Calculated properties

* YCu2BiO2Se2 [P4mm], S substituting for Se (site 1 of 2), 1 in 8: MACE-MPA-0+D3(BJ) (machine-learned potential) substitution energy -0.2 eV